1. Mn2Ga2Se5 (P-3m1), 2D form, 1 monolayer: rVV10 (remark: not the ground state) net magnetization 1.05 μB/atom